Computed values

Formula & Symmetry & Method & Result & expt. \\
\hline
monoclinic MnNa$_2$Te$_6$Zr$_2$ & C2/m & r2SCAN+rVV10 & average net Bader charge per Na atom 0.85 e; average net Bader charge per Mn atom 1.03 e; average net Bader charge per Zr atom 1.84 e; average net Bader charge per Te atom -1.07 e & - \\
cubic MnRuTi$_2$ & Fm$\bar{3}$m & DFT-r2SCAN & wavelength of the dip in R(λ) 620 nm; reflectance at the local minimum of the reflection spectrum 52 % & - \\
orthorhombic Au$_2$CaZn$_5$ & Immm & DFT-r2SCAN & Drude plasma frequency 5.92 eV; v$_F$,rms 8.03 ×10⁵ m/s; ρ$_0$ × λ 11.9 ×10⁻¹⁶ Ω m²; ħω_p,min 5.28 eV; largest principal plasma frequency 6.29 eV; ρ × λ (best axis) 10.4 ×10⁻¹⁶ Ω m² & - \\
orthorhombic calcium copper arsenate hydroxide (CaCu(AsO$_4$)(OH)) & P2$_1$2$_1$2$_1$ & DFT-r2SCAN & energy above the ground-state hull 0.0 meV atom⁻¹; E$_{coh}$ 4.58 eV per atom; ρ 4.34 g cm⁻³ & density 4.227 g/cm³ (staszicite) \\